Computed values

PBE run on NaBaZrBiO₆ in F4̄3m, cubic, +2.4% biaxial strain in the (001) plane finished: average electron effective mass = 0.33 m_0
GFN1-xTB (tight binding) run on ordered W₀.₅Mo₀.₅Se₂ in P6̄m2, hexagonal, -1.2% biaxial strain in the (0001) plane (remark: doubtful: it relaxed to a cell whose proportions differ from the given one's by over 8%) finished: mean atomic volume = 18.9 Å³/atom
TPSS run on TiNbCo₂ in Pmm2, orthorhombic finished: N(E) within ~0.2 eV of E_F = 0.945 states/eV per atom, Fermi velocity averaged over the Fermi surface = 2.562 10⁵ m/s
PBE run on Zn₃Sc₂O₆ in R3m, rhombohedral finished: theoretical bandgap = 2.24 eV
r2SCAN run on CsO₃Cl in Pnma, orthorhombic, +3.6% biaxial strain in the (001) plane finished: theoretical bandgap = 6.14 eV
PBE run on TiPdAgAl in F4̄3m, cubic finished: mean atomic volume = 16.0 Å³/atom
PBE run on Cs₂PbSnBr₆ in P4/mmm, tetragonal finished: theoretical density = 4.198 g cm⁻³, average nearest-neighbour interatomic distance = 3.209 Å, a = 5.963 Å, unit-cell parameter c = 11.92 Å, average Br-site bond length (2 nearest neighbors) = 2.981 Å
SevenNet-l3i5 (machine-learned potential) run on CsScSeTe in Pmm2, orthorhombic finished: mean atomic volume = 45.1 Å³/atom
PET-OMAD-S (machine-learned potential) run on YScInN₃ in P3m1, trigonal, +3% biaxial strain in the (0001) plane finished: E_strain = 25.55 meV per atom, average in-plane normal stress (+ tensile, − compressive) = 10.44 GPa
SevenNet-l3i5 (machine-learned potential) run on AgTiS₂ in R3m, rhombohedral finished: mean atomic volume = 17.6 Å³/atom
HSE06 run on Ba₂RuTaO₆ in P4/mmm, tetragonal, +1% biaxial strain in the (001) plane finished: maximum local spin moment = 0.785 μ_B
HSEsol run on Ca₃SiSe in P3m1, trigonal finished: theoretical bandgap = 1.42 eV
PBE run on Co2NiAgAl4 in Pmmm finished: magnetic moment = 0.14 μ_B/atom
PBEsol run on TiNi₂Ag in Fm3̄m, cubic finished: N(E) within ~0.2 eV of E_F = 0.938 states/eV per atom, Fermi velocity averaged over the Fermi surface = 3.396 10⁵ m/s
PBE run on Pb₂TiSnO₆ in I4mm, tetragonal finished: a = 5.486 Å, unit-cell parameter c = 9.904 Å, theoretical density = 7.543 g cm⁻³, average nearest-neighbour interatomic distance = 2.039 Å, shortest O nearest-neighbour distance = 1.736 Å, first-shell O bond distance (max.) = 2.075 Å
SevenNet-l3i5 (machine-learned potential) run on FeCoNi2B2 in Fmm2, +1.2% uniaxial strain along [010] finished: mean atomic volume = 8.9 Å³/atom